Computed values

Crystal & Symmetry & System & Theory & Remark & Result \\
\hline
uncovered (0001) face of ruthenium & - & loss peak (mostly the antisymmetric deformation of CH3 bonded to Ru and Si) in the infrared difference spectrum (after less before, reacting groups only, field normal to the surface, 20 cm-1 line width) of the step Cl* + SiMe3* → SiMe3Cl (earlier: SiMe3Cl dissociates at its bond to Cl), 1.0 nm² cell & r²SCAN+rVV10 & not checked against measurements; the product may have lower forms & I$_{IR}$ lost per cell (one line of equal height) 1.6 km/mol \\
RuSi & #221 & antimony interstitial & PBEsol on r²SCAN geometries & not checked against measurements; it pushes an atom of Si off its site & dissolution energy of Sb, referenced to bulk Sb 8.91 eV \\